ordered Sb2Se0.75Te0.25 (space group P3m1, #156), -3.6% (0001) biaxial strain, out-of-plane dimension fixed by r2SCAN (remark: doubtful) -> N(E) within ~0.4 eV of E_F 0.371 states/eV per atom
lead zirconate (PbZrO3) (space group Amm2, #38) by MACE-MPA-0 (machine-learned potential) -> enthalpy of formation -2.59 eV per atom
rutile hafnium oxide, under biaxial strain of +1.6% in the (001) plane by HSE06@PBE -> calculated lowest direct bandgap 5.720 eV; vs experiment: unstrained HfO2 (phase not stated): smallest direct gap = 5.9 eV
ordered Cd0.5Zn0.5SnO3 (space group R3, #146) by RPBE (remark: doubtful: it includes the strain energy of another functional's geometry) -> enthalpy of formation -1.26 eV per atom
ZrWTi2C4 (space group R-3m, #166), under biaxial strain of -3% in the (0001) plane by r2SCAN -> volume 10.4 Å³/atom
ordered In0.75Ga0.25Se0.75S0.25 (space group P3m1, #156), under biaxial strain of -0.5% in the (0001) plane by HSE06 -> calculated lowest direct bandgap 1.338 eV
Ba2YCu5S6 (space group C2/m, #12) by PBE -> average electron effective mass 0.57 m0
FePtNi6 (space group P4/mmm), -4.5% biaxial strain in the (001) plane, other dimensions held by PBEsol -> calculated band gap 0.00 eV
Na3TaNb2O9 (space group P-3m1, #164) by PBE -> lattice parameter a 5.623 Å, unit cell dimension c 6.887 Å, density 5.105 g/cm^3, average nearest-neighbor distance ⟨d_NN⟩ 2.150 Å, shortest bond length from Na to its first coordination sphere 2.801 Å, maximum distance from Na to its first-shell neighbors 2.823 Å
LuAl3O6 (space group R3, #146), uniaxial strain ε = +0.8% along [1-100] by PBE -> strain energy 0.540 meV per atom, uniaxial stress σ (positive in tension) 2.124 GPa
In2S3 (space group R-3m) by HSE06@PBE -> calculated band gap 1.21 eV; vs experiment: In2S3 (β, I41/amd): band gap = 2.0 eV
WMo5N6 (space group C2/m, #12), uniaxial strain ε = -1% along [010] by PET-OMAD-S (machine-learned potential) -> volume 9.8 Å³/atom